When a free-standing 0.62 nm diameter [100] nanowire of TaC in Fm-3m (12 atoms per repeat, as Ta6C6) is calculated with DFT-r2SCAN (remark: not checked against measurements), the per-atom excess energy E_exc vs. bulk (0 K) is 1.102 eV/atom and the excess energy per unit nominal surface area at 0 K is 2.45 J/m^2.

When a freestanding [110]-oriented nanowire, 0.78 nm in diameter, of TaN in Fm-3m (14 atoms per unit cell, composition Ta7N7) is calculated with DFT-r2SCAN (remark: not checked against measurements; magnetic here, unlike the bulk, perhaps spuriously), the per-atom excess energy E_exc vs. bulk (0 K) is 0.669 eV/atom and the excess energy per unit nominal surface area at 0 K is 1.97 J/m^2.

We ran PBEsol on rescaled r²SCAN geometries on an unsupported (112) film with a thickness of 1.43 nm, made of Pt2Si in I4/mmm (7-atomic-layer-thick film) (remark: not checked against measurements) and found that its per-atom excess energy E_exc vs. bulk (0 K) is 0.221 eV/atom and its excess energy per unit nominal surface area at 0 K is 1.64 J/m^2.

When an unsupported (110) film with a thickness of 0.64 nm, made of AuAl2 in Fm-3m (3-atomic-layer-thick film) is calculated with RPBE on rescaled r²SCAN geometries (remark: not checked against measurements), the per-atom excess energy E_exc vs. bulk (0 K) is 0.370 eV/atom and the excess energy per unit nominal surface area at 0 K is 1.02 J/m^2.

When a freestanding [110]-oriented nanowire, 0.97 nm in diameter, of Al3Hf in I4/mmm (Al3Ti-type (D022), 24 atoms per axial period, composition Al18Hf6) is calculated with PBEsol on rescaled r²SCAN geometries (remark: not checked against measurements), the per-atom excess energy E_exc vs. bulk (0 K) is 0.828 eV/atom and the excess energy per unit nominal surface area at 0 K is 1.89 J/m^2.

When a freestanding [010]-oriented nanowire, 2.04 nm in diameter, of NiSi in Pnma (92 atoms per unit cell, composition Ni46Si46) is calculated with RPBE on rescaled r²SCAN geometries (remark: not checked against measurements), the per-atom excess energy E_exc vs. bulk (0 K) is 0.270 eV/atom and the excess energy per unit nominal surface area at 0 K is 1.80 J/m^2.

We ran PBEsol on rescaled r²SCAN geometries on a free-standing 1.93 nm thick (0001) film of Al3Ir in P63/mmc (15 atomic layers, both faces Al-terminated and cut 1.32 Å above the next Al/Ir layer) (remark: not checked against measurements) and found that its per-atom excess energy E_exc vs. bulk (0 K) is 0.156 eV/atom and its excess energy per unit nominal surface area at 0 K is 1.59 J/m^2.

When an unsupported (111) film with a thickness of 3.95 nm, made of Rh in Fm-3m (18-atomic-layer-thick film) is calculated with PBEsol on rescaled r²SCAN geometries (remark: not checked against measurements), the per-atom excess energy E_exc vs. bulk (0 K) is 0.103 eV/atom and the excess energy per unit nominal surface area at 0 K is 2.41 J/m^2.